{"compound": "reaction Ru(acac)3* → Ru(CH3C(O)CHC(CH2)O)(acac)2* + H* on Ru(0001) precovered with 7.5 H per nm²", "system": "1.59 nm² cell, acac: acetylacetonate", "method": "optB88-vdW//rev-vdW-DF2", "remark": "the same calculation in rev-vdW-DF2 missed its lab check on clean surfaces' barriers", "forward activation barrier from the adsorbed reactant [eV]": 0.28, "transition-state destabilization relative to the clean surface, both energies referenced to the gas (positive = less stable) [eV]": 0.40}
{"compound": "dissociation of adsorbed SiH3 into adsorbed SiH2 and H on Mo(321)", "method": "optB88-vdW//rev-vdW-DF2", "remark": "the same calculation in rev-vdW-DF2 missed its lab check", "forward activation barrier from the adsorbed reactant [eV]": 0.11}